Simulation summary

crystal	space group	case	measured	method	remark	conduction band minimum below the vacuum level [eV]
zinc-blende HfC(110) surface	-	7.1 Å film	-	PBEsol	-	3.06
CuPt-type In₀.₅Ga₀.₅P(112̄0) surface	-	6.1 Å film	-	PBEsol+D3(BJ)	-	4.79
ordered Ge₀.₅Si₀.₅O₂(010) surface	Pc	10.2 Å film	-	PBE0@PBE	-	3.50
CdCl2-type CdBr₂	-	isolated sheet, 1 layer	-	r²SCAN+D3(BJ)	-	3.60
rhombohedral NbLiO₃(112̄0) surface	R3c	5.2 Å film	NbLiO3 (R3c): electron affinity 1.5 eV	LDA	-	3.08
wolframite-type MgWO4	P2/c	(010) surface, 11.5 Å film	-	r2SCAN	-	3.30
15R-ZnS(112̄0) surface	R3m	5.7 Å film	ZnS (phase not stated): electron affinity 3.9 eV (300 K)	PBEsol	-	3.48
AlGaInSb₃(010) surface	Imm2	8.9 Å film	-	HSE06@PBE	-	3.74
ordered Bi₂Te₂.₅S₀.₅	-	isolated sheet	-	PBE+rVV10L	doubtful	4.48
thortveitite-type Mg₂As₂O₇(110) surface	-	15.3 Å film	-	PBE+D3(BJ)	-	4.49
β-Si3N4	P63/m	(0001) surface, 5.8 Å film	Si3N4 (amorphous): electron affinity 2 eV	PBE+D3(BJ)	-	3.83
wurtzite GaAs(101̄0) surface	P6₃mc	7.0 Å film	GaAs (F-43m): electron affinity 4.07 eV (300 K)	PBE	-	3.87
MoCaO₄(001) surface	I4₁/a	13.8 Å film	-	LDA	-	4.33
ZnMg₂O₃(101̄0) surface	P3̄m1	10.4 Å film	-	PBE	-	3.98
MoSeTe	Pm	isolated sheet, 2 layers	-	HSE06	doubtful	3.74
Bi₂TeSSe	-	isolated sheet	-	PBE	-	4.95